Calculated properties

When silicon incorporated on the arsenic sublattice in zinc-blende AlAs is calculated with DFT-r2SCAN, the Bader charge of the Si atom in charge state -1 is -2.44 e.
When silicon incorporated on the carbon sublattice in monoclinic B₄C (Cm, #8) (on the 2a site with 6 B neighbours at a mean 1.74 Å) is calculated with DFT-r2SCAN, the Bader charge of the Si atom in charge state 0 is 2.59 e.
We ran LAK on Si on Ti's site in a stack of monoclinic HfO2(001) between Ti3AlC(001) electrodes (in the electrode's outer plane at interface 1, at a site bonded to 4 Al + 1 C + 1 O, 7.5×10¹³ per cm²) (remark: one site in one model; includes another atom's leaving its site) and found that its Bader charge of the Si atom is -0.64 e.
We ran r2SCAN+rVV10 on a silicon interstitial defect in 2H-WS₂ (P6₃/mmc, #194) (remark: this charge state isn't settled) and found that its Bader charge of the Si atom in charge state +2 is 1.43 e, its Bader charge of the Si atom in charge state +1 is 1.31 e and its Bader charge of the Si atom in charge state -2 is 1.50 e.
When silicon incorporated on the oxygen sublattice in orthorhombic ZrO₂ (Pca2₁, #29) (on the 4a site with 3 Zr + 1 O neighbours at a mean 2.23 Å) is calculated with DFT-r2SCAN, the Bader charge of the Si atom in charge state +4 is 2.07 e, the Bader charge of the Si atom in charge state +2 is 0.76 e, the Bader charge of the Si atom in charge state +1 is 0.48 e, the Bader charge of the Si atom in charge state 0 is -0.17 e and the Bader charge of the Si atom in charge state -2 is -1.15 e.
When a silicon interstitial defect in monoclinic As₂Se₃ (P2₁/c, #14) is calculated with r2SCAN+rVV10, the Bader charge of the Si atom in charge state +2 is 1.92 e and the Bader charge of the Si atom in charge state 0 is 1.93 e.
When silicon incorporated on the oxygen sublattice in YAG (Y₃Al₅O₁₂) (Ia3̄d, #230) is calculated with DFT-r2SCAN, the Bader charge of the Si atom in charge state +6 is 3.31 e, the Bader charge of the Si atom in charge state +4 is 1.77 e, the Bader charge of the Si atom in charge state +2 is 0.31 e, the Bader charge of the Si atom in charge state 0 is -1.07 e, the Bader charge of the Si atom in charge state -1 is -1.80 e and the Bader charge of the Si atom in charge state -2 is -2.35 e.
When a silicon interstitial defect in tetragonal MgF₂ is calculated with DFT-r2SCAN (remark: the guest may have taken a host atom's site), the Bader charge of the Si atom in charge state +2 is 1.88 e.
When a top Si atom (originally bonded to 4 O) carrying 3 HCOO (the surface has 3 H on its O atoms) on amorphous SiO₂ containing 1.4 free OH per nm² (1.45 nm² cell) is calculated with r2SCAN+rVV10 (remark: a state may be metastable; another bridge of the slab opens too; one patch of a glass that a learned potential made; the site is in a strained three-membered ring; the surface is metastable, as it has a lower form), the Bader charge of the Si atom is 3.33 e, the sum of the Bader charges of the ligands is -2.52 e, the outward atomic displacement of Si is 2.05 angstrom, the shortest silicon–surface bond length is 1.58 angstrom and the remaining back-bond count of the Si atom to the surface is 1.
When silicon incorporated on the nitrogen sublattice in wurtzite AlN (P6₃mc, #186) is calculated with DFT-r2SCAN, the Bader charge of the Si atom in charge state +5 is 1.69 e, the Bader charge of the Si atom in charge state +3 is -0.18 e, the Bader charge of the Si atom in charge state +1 is -1.69 e and the Bader charge of the Si atom in charge state -1 is -2.86 e.
When Si occupying one Mo lattice site in an a-Al₂O₃ stack with Mo(110) top and bottom electrodes and excess O at an areal density of 6.2 nm⁻² (in the electrode's outer plane at interface 1, at a site bonded to 6 Mo + 3 O, 8.9×10¹³ per cm²) is calculated with LAK (remark: one site in one model), the Bader charge of the Si atom is -0.49 e.
We ran DFT-r2SCAN on silicon incorporated on the fluorine sublattice in alpha-AlF₃ and found that its Bader charge of the Si atom in charge state -3 is -2.48 e.
When a silicon interstitial defect in 2H-MoS₂ is calculated with r2SCAN+rVV10, the Bader charge of the Si atom in charge state +2 is 1.53 e, the Bader charge of the Si atom in charge state +1 is 1.46 e and the Bader charge of the Si atom in charge state -2 is 1.25 e.
When Si on As's site in In3AlAs4 (P-43m) (an ordered alloy) is calculated with r2SCAN+rVV10, the Bader charge of the Si atom in charge state 0 is -0.82 e and the Bader charge of the Si atom in charge state -1 is -0.89 e.
When the reaction Si (adatom) + Ga (top layer) → Si (top layer) + Ga (adatom) (incorporation of an adatom) on bare GaP(110) (1.25 nm² cell) is calculated with r2SCAN+rVV10 (remark: charges from the smooth valence density), the Bader charge of the Si atom (as an adatom) is 0.35 e and the Bader charge of the Si atom (in the top layer) is 1.17 e.
We ran DFT-r2SCAN on a silicon interstitial defect in anatase TiO₂ and found that its Bader charge of the Si atom in charge state +4 is 3.33 e.
When a silicon interstitial defect in triclinic ordered Hf₀.₅Zr₀.₅O₂ (P1̄, #2) (an ordered alloy) is calculated with DFT-r2SCAN, the Bader charge of the Si atom in charge state +4 is 3.29 e, the Bader charge of the Si atom in charge state +2 is 2.01 e and the Bader charge of the Si atom in charge state 0 is 1.01 e.
When silicon incorporated on the selenium sublattice in gamma-InSe (R3m, #160) (on the 3a site with 3 In neighbours at a mean 2.65 Å) is calculated with r2SCAN+rVV10, the Bader charge of the Si atom in charge state -1 is -0.26 e.
When silicon incorporated on the aluminum sublattice in monoclinic Al₇BN₈ (Cm, #8) (an ordered alloy, on the 4b site with 4 N neighbours at a mean 1.88 Å) is calculated with DFT-r2SCAN (remark: this charge state isn't settled; may be far off, from a poor partition), the Bader charge of the Si atom in charge state +1 is 3.17 e and the Bader charge of the Si atom in charge state -1 is 3.15 e.
When interstitial Si in zinc-blende ZnSe (F-43m) is calculated with DFT-r2SCAN (remark: the guest may have taken a host atom's site), the Bader charge of the Si atom in charge state +4 is 2.16 e.
When silicon incorporated on the phosphorus sublattice in zinc-blende BP is calculated with DFT-r2SCAN, the Bader charge of the Si atom in charge state 0 is 2.20 e and the Bader charge of the Si atom in charge state -1 is 2.26 e.
When silicon incorporated on the calcium sublattice in α-CaF₂ is calculated with DFT-r2SCAN (remark: this charge state isn't settled), the Bader charge of the Si atom in charge state +2 is 3.43 e, the Bader charge of the Si atom in charge state 0 is 1.79 e, the Bader charge of the Si atom in charge state -1 is 1.02 e, the Bader charge of the Si atom in charge state -3 is -0.50 e and the Bader charge of the Si atom in charge state -4 is -1.14 e.
We ran r2SCAN+rVV10 on silicon incorporated on the gallium sublattice in cubic GaSb and found that its Bader charge of the Si atom in charge state +1 is 0.19 e.
When silicon incorporated on the gallium sublattice in rhombohedral ZnInGaO₄ (R3m, #160) is calculated with DFT-r2SCAN, the Bader charge of the Si atom in charge state +1 is 3.31 e.